Computed values

| formula | space group | system | method | computed band gap [eV] |
|---|---|---|---|---|
| MoRh3Al2 | P4/mmm, No. 123 | - | HSE06 | 0.00 |
| FePb | P6/mmm | - | v2-sregTM | 0.00 |
| RbTlAu2I4 | I222, No. 23 | - | HSE06 | 3.34 |
| LaYBi(100) surface | P4/nmm, No. 129 | 11.5 Å film | HISS | 0.00 |
| RbCrSe2 | R3m, No. 160 | - | r2SCANh | 1.76 |
| Hf2IrSi2 | Immm, No. 71 | - | r²SCAN | 0.00 |
| BaAlNbO5 | C2/c, No. 15 | - | ωB97X | 9.67 |
| TaWMoSe6 | Cm, No. 8 | 2D sheet, 1 layer | LDA | 0.00 |
| LaAuAgGe2 | I-4m2 | - | HISS | 0.00 |
| TiCl2 | R3m, No. 160 | - | HSE06+D3(BJ) | 1.30 |
| Co3PtNi2(11-20) surface | P3m1, No. 156 | 6.4 Å film | HSEsol | 0.00 |
| Au3Mg4 | Fmmm | - | HSE06 | 0.00 |